Calculated properties

formula	symmetry	case	theory	remark	result
KH2PO3S	Cm, monoclinic	-	vdW-DF	doubtful	hole conductivity effective mass (directional harmonic mean) 8.422 mₑ
LaNbO4	I41/amd	-	WC	doubtful	hole conductivity effective mass (directional harmonic mean) 1.579 mₑ
C2H6Hg	P2_1/c, monoclinic	-	r2SCAN+D3(BJ)	doubtful	hole conductivity effective mass (directional harmonic mean) 2.131 mₑ
Y4Hf3Zr3O18	Cm	at 7.5 GPa	MS2	doubtful	hole conductivity effective mass (directional harmonic mean) 1.285 mₑ
LiC2Se2	C2/m, monoclinic	-	DFT (r2SCAN)	-	hole conductivity effective mass (directional harmonic mean) 0.552 mₑ
C8H14O4	P1, triclinic	+1% biaxial strain in the (010) plane, other dimensions held	rVV10	doubtful	hole conductivity effective mass (directional harmonic mean) 5.044 mₑ
defect chalcopyrite cadmium aluminum selenide	-	-0.8% biaxial strain in the (001) plane	DFT (r2SCAN)	doubtful	hole conductivity effective mass (directional harmonic mean) 0.513 mₑ
HgCd2SSe2	Imm2	-	DFT (r2SCAN)	-	hole conductivity effective mass (directional harmonic mean) 0.187 mₑ; modulus of rigidity (Hill average) 14.99 GPa; isotropic Young's modulus in the Voigt–Reuss–Hill (VRH) scheme 41.15 GPa; Poisson's ratio νH in the Hill approximation 0.372; aggregate compressional wave velocity VP 3.474 km/s
C2As2F12N2Te4	P21/c	at 8 GPa	rev-vdW-DF2	doubtful	hole conductivity effective mass (directional harmonic mean) 1.320 mₑ
LiVRhTl	F-43m, cubic	on the lattice of LiTaRhTl	DFT (r2SCAN)	-	hole conductivity effective mass (directional harmonic mean) 0.398 mₑ; modulus of rigidity (Hill average) 22.51 GPa; isotropic Young's modulus in the Voigt–Reuss–Hill (VRH) scheme 63.01 GPa; elastic constant C11 131.8 GPa; elastic constant C12 91.38 GPa
ordered Ga0.4Sc0.6N	C2/m, monoclinic	-	DFT-PBEsol	-	hole conductivity effective mass (directional harmonic mean) 0.471 mₑ
C28H22O2S4	P2_1/c, monoclinic	at 1.5 GPa	SCC-DFTB+LJ (tight binding)	-	hole conductivity effective mass (directional harmonic mean) 3.065 mₑ
cubic KTO	-	+2% biaxial strain in the (110) plane	GLLB-SC	doubtful	hole conductivity effective mass (directional harmonic mean) 1.731 mₑ
Li2O	Pnma	at 8 GPa	DFT (r2SCAN)	-	hole conductivity effective mass (directional harmonic mean) 1.541 mₑ
C7H9NO2S	P1	at 2 GPa	r2SCAN+rVV10	doubtful	hole conductivity effective mass (directional harmonic mean) 2.527 mₑ
Bi2Al2Te3S3	Pm, monoclinic	-	r2SCAN+rVV10	-	hole conductivity effective mass (directional harmonic mean) 0.466 mₑ
GeBi2Sb2Te7	P-3m1, trigonal	-	r2SCAN+rVV10	-	hole conductivity effective mass (directional harmonic mean) 0.105 mₑ
CsKTeSe	P3m1, trigonal	+2.4% uniaxial strain along [11-20], other dimensions held	WC	-	hole conductivity effective mass (directional harmonic mean) 1.870 mₑ
BaSrHfS4	Cmmm	+0.5% biaxial strain in the (001) plane	BLYP	doubtful	hole conductivity effective mass (directional harmonic mean) 0.865 mₑ
C11H8BrN3O	P-1, triclinic	at 2 GPa	rVV10	doubtful	hole conductivity effective mass (directional harmonic mean) 1.942 mₑ
Ag2SnCl6	R-3, rhombohedral	-	r2SCAN+D3(BJ)	doubtful	hole conductivity effective mass (directional harmonic mean) 2.254 mₑ
MgCd2ZnTe4	P3m1, trigonal	-	DFT (r2SCAN)	-	hole conductivity effective mass (directional harmonic mean) 0.306 mₑ
Cd2InSbO6	R3	+0.75% uniaxial strain along [0001]	DFT-PBEsol	-	hole conductivity effective mass (directional harmonic mean) 2.170 mₑ; strain energy 0.223 meV per atom; σ_uniaxial (tensile > 0) 0.977 GPa
MgCu2TiTe4	I-4, tetragonal	-	DFT (r2SCAN)	doubtful	hole conductivity effective mass (directional harmonic mean) 0.859 mₑ
CaPb2Br6	R-3m, rhombohedral	-	DFT (r2SCAN)	doubtful	hole conductivity effective mass (directional harmonic mean) 1.216 mₑ
C8H10N2	P21/c	at 2 GPa	rVV10	-	hole conductivity effective mass (directional harmonic mean) 1.479 mₑ
Cd4GeSiO8	P2/m, monoclinic	+2.4% biaxial strain in the (010) plane	DFT (LDA)	-	hole conductivity effective mass (directional harmonic mean) 1.623 mₑ
CaO (quicklime)	P6_3/mmc, hexagonal	-	MS0	-	hole conductivity effective mass (directional harmonic mean) 0.887 mₑ; optical transition energy (median) 9.143 eV
MgCd3TeSe3	R3m, rhombohedral	-	DFT (r2SCAN)	-	hole conductivity effective mass (directional harmonic mean) 0.324 mₑ
CSe2 (carbon diselenide)	Pnma, orthorhombic	-	rev-vdW-DF2	-	hole conductivity effective mass (directional harmonic mean) 1.085 mₑ
BaCuPS4	I-4, tetragonal	-	DFT-PBEsol	doubtful	hole conductivity effective mass (directional harmonic mean) 3.316 mₑ
BaAg2TiTeS2Se	P1, triclinic	-	DFT-PBEsol	-	hole conductivity effective mass (directional harmonic mean) 0.652 mₑ